Simulation summary

r2SCAN+rVV10 run on SbICl8 (space group P41) finished: I NQCC (absolute value) = 2901 MHz, highest nuclear quadrupole resonance frequency of iodine = 869 MHz
r2SCAN meta-GGA run on Sc2MnSi3 (space group #194) finished: Mn NQCC (absolute value) = 11.6 MHz, highest nuclear quadrupole resonance frequency of manganese = 3.48 MHz, EFG tensor eigenvalue Vzz for Si = -4.79 ×10²¹ V/m², EFG asymmetry parameter η at the Si site = 0.20